DFT results

formula, case, method, remark, result
gaseous ZrFCl, name: chlorofluorozirconium, CCSD(T)//ωB97X-D3(BJ), not checked against measurements, adiabatic ionization energy (AIE) 7.23 eV; vertical first electron affinity 1.30 eV
gaseous MoClBr4, name: tetrabromochloromolybdenum, B2GP-PLYP-D3(BJ)//ωB97X-D3(BJ), not checked against measurements; a ground state's spin is unsure, adiabatic ionization energy (AIE) 8.44 eV
gaseous SiH2I, name: iodosilyl radical, r²SCAN-D4//ωB97X-D3(BJ), -, adiabatic ionization energy (AIE) 7.79 eV
gaseous AsH, name: arsenic monohydride, r²SCAN-D4//ωB97X-D3(BJ), -, adiabatic ionization energy (AIE) 9.79 eV
gaseous BMeEt, name: ethyl(methyl)boron, CCSD(T)//ωB97X-D3(BJ), -, adiabatic ionization energy (AIE) 6.00 eV
gaseous CCl2Br, name: bromodichloromethyl radical, B2GP-PLYP-D3(BJ)//ωB97X-D3(BJ), -, adiabatic ionization energy (AIE) 7.91 eV
gaseous MoOCl(NMe2), name: chloro(dimethylamido)oxomolybdenum, CCSD(T)//ωB97X-D3(BJ), not checked against measurements; a ground state's spin is unsure, adiabatic ionization energy (AIE) 7.27 eV; vertical first electron affinity 1.19 eV; AEA 1.43 eV
gaseous NiHF, name: fluorohydridonickel, B2GP-PLYP-D3(BJ)//ωB97X-D3(BJ), not checked against measurements, adiabatic ionisation potential (AIP) for forming the rearranged cation 7.58 eV
gaseous CH3CH2SCH2CH2, -, ωB97M-V//ωB97X-D3(BJ), not checked against measurements, adiabatic ionisation potential (AIP) for forming the rearranged cation 6.06 eV
gaseous SiH(nBu), name: butylhydridosilicon, ωB97M-V//ωB97X-D3(BJ), not checked against measurements, adiabatic ionization energy (AIE) 7.58 eV
gaseous GaH2I, name: dihydridoiodogallium, ωB97M-V//ωB97X-D3(BJ), not checked against measurements, adiabatic ionization energy (AIE) 9.21 eV; AEA 0.95 eV
gaseous BH2(NEt2), name: (diethylamino)borane, B2GP-PLYP-D3(BJ)//ωB97X-D3(BJ), not checked against measurements, adiabatic ionization energy (AIE) 8.87 eV